DFT results

[TPSS] C15 Laves phase BaPd2 [Fd-3m], +2.4% biaxial strain in the (001) plane: calculated band gap = 0.00 eV